Computed values

Task: estimate the optB86b-vdW on r2SCAN geometries result for vacancy-mediated Fe diffusion in Ni$_{2}$Al$_{3}$ in P$\bar{3}$m1 (Al sublattice, paired with V_Al, rich limits at the elemental references or the onset of spontaneous vacancy formation, other compounds not considered) (remark: the same calculation in r2SCAN missed its lab check; diffusion in real samples may be far faster).
Answer: activation energy of diffusion with equilibrium vacancies, Ni-rich 2.76 eV and activation energy of diffusion with equilibrium vacancies, Al-rich 3.79 eV

Task: estimate the r2SCAN on HSE06 geometries result for Mn$_{Ti}$ in anatase (TiO$_{2}$) (charge +1, spin 2, about Cs symmetry, nucleus: O with 1 Mn at 1.84 Å and 2 Ti at 1.95 to 1.99 Å, 1.84 Å from the atom with the most spin) (remark: a lower, rearranged state exists; a state with opposed spins is lower; the ground state is unsure; in a test radical the isotropic part was over 25% off the all-electron value).
Answer: ¹⁷O A$_{iso}$ -0.24 MHz and anisotropic ¹⁷O hyperfine coupling constant b (A∥ = a + 2b) 2.44 MHz

Q: What does RPBE on r2SCAN+rVV10 geometries give for one Cs atom on free-standing monolayer 1T-ZrS2 with two S vacancies, one in each face and as close as they can be (remark: not checked against measurements; the empty opening is metastable)?
A: The E$_{b}$ for penetration through the sheet, from the landing site is 3.00 eV.

Q: What does binary-encounter-Bethe (BEB) theory on G0W0 levels//ωB97X-D3(BJ) give for gaseous Ga(O2CH) (name: (formato)gallium) (remark: not checked against measurements)?
A: The rate coefficient for ionization by electron impact (Maxwell–Boltzmann distribution, k_BT_e = 2 eV) is 2.1e-16 m³/s, the rate coefficient for ionization by electron impact (Maxwell–Boltzmann distribution, k_BT_e = 3 eV) is 1.6e-15 m³/s, the rate coefficient for ionization by electron impact (Maxwell–Boltzmann distribution, k_BT_e = 5 eV) is 1e-14 m³/s and the rate coefficient for ionization by electron impact (Maxwell–Boltzmann distribution, k_BT_e = 10 eV) is 5.4e-14 m³/s.

Q: What does HSE06 give for the V$_{C}$–Al$_{C}$ complex in cubic diamond (C) (N↑ − N↓ equivalent to 2 μB at q = -1 and 1 μB at q = -2)?
A: The (-/2-) double acceptor level above the valence band is 2.84 eV and the (-/2-) double acceptor level below the conduction band is 2.45 eV.

Task: estimate the TASK result for an O-vacancy–2F complex near the interface of an orthorhombic Hf$_{0.5}$Zr$_{0.5}$O$_{2}$(100) layer on amorphous Al$_{2}$O$_{3}$ (z = 0.7 Å into amorphous Al$_{2}$O$_{3}$, with z = 0 at interface 1) (remark: one site in one model; shallow levels aren't counted).
Answer: thermodynamically stable charge state at E$_{F}$ = E$_{VBM}$ of orthorhombic Hf$_{0.5}$Zr$_{0.5}$O$_{2}$ 2 e and lowest-formation-energy charge state at the CBM of orthorhombic Hf$_{0.5}$Zr$_{0.5}$O$_{2}$ 0.00 e

Q: What does PBEsol give for the band of the skeletal bend at N bonded to two C, Hf and Ir (mixed with the skeletal bend at Hf bonded to three Ir and three N; the lower in wavenumber of 2 such; 2 modes per cell) at the reacting site after the step Hf(NMe2)4 → Hf(NMe2)3* + NMe2* on bare Ir(111) surface (simulation cell of 1.0 nm²) (remark: such values missed their lab check in r2SCAN+rVV10; the product may have lower forms)?
A: The intensity-weighted band centre (harmonic) is 439 1/cm.

Q: What does RPBE on r2SCAN+rVV10 geometries give for a shorted capacitor of polar (Pca21) Hf0.5Zr0.5O2 (001) between Ta-ended TaN(111) electrodes (8 cation planes thick, ordered alloy, rock-salt TaN strained to fit the film, abrupt single-domain model, polarization counted from cubic fluorite, with 1 O removed for each outermost cation at its top interface) (remark: not checked against measurements; an electrode reconstructed)?
A: The difference in electron barrier height averaged over both contacts (upward minus downward polarisation) is -0.88 eV and the ΔE (P$_{up}$ state minus P$_{down}$ state) is 0.11 J m-2.

Q: What does r2SCAN ΔSCF on r2SCAN+rVV10 geometries give for a surface N atom (bonded to 5 Ti, and to C of the adsorbate; 0.3 Å below the adsorbate-free surface's top heavy atom) beside reacted CF (split into C (on N and Ti) and F (on Ti)) on bare TiN(100) surface (coverage 0.86 × 10¹⁴ cm⁻²) (remark: its lab check passed, but had no case like this; other products may be lower)?
A: The N 1s binding energy (referenced to the Fermi level, calibrated to one measured line) is 398.54 eV, the N 1s relative binding energy (substrate line set to zero) is 1.32 eV, the initial-state component of the N 1s binding energy shift with respect to the substrate line is 0.96 eV and the final-state (screening) contribution to the N 1s binding energy shift from the substrate line is 0.36 eV.

Task: estimate the rev-vdW-DF2 result for SiH$_{2}$Cl(ads) on (Co,Si)-terminated CoSi(100) with PF$_{3}$(ads) already present at 4.3 nm⁻² (A = 1.17 nm²) (remark: this method missed its lab check on clean surfaces).
Answer: formation energy w.r.t. SiH$_{4}$(g) + HCl(g) + H$_{2}$(g) -1.64 eV and ΔΔE_ads vs. clean surface (positive = weaker binding) 0.64 eV

Task: estimate the HSE06 result for F on O's site next to Si on Ge's site in alpha-quartz GeO2 in P3121 (charge 0, spin 1/2, about C1 symmetry, nucleus: Si with 1 F at 1.60 Å and 3 O at 1.60 to 1.62 Å, part of the defect, 3.58 Å from the atom with the most spin) (remark: this charge is never the stable one; the isotropic part lacks core polarization).
Answer: eigenvalue of A(²⁹Si) closest to zero -2.45 MHz, median-magnitude eigenvalue of A(²⁹Si) -2.98 MHz and largest-magnitude principal component of A(²⁹Si) -3.99 MHz

Q: What does PBEsol give for the band of the antisymmetric N-C stretch of CH3 bonded to N (mixed with the rock of CH3 bonded to N; one mode per cell) at the reacting site after the step SiMe3(NMe2) → SiMe3* + NMe2* on m-HfO$_{2}$($\bar{1}$11) surface without adsorbates (simulation cell of 1.3 nm²) (remark: the product may have lower forms)?
A: The average interatomic distance in the bonds that stretch is 1.469 Å.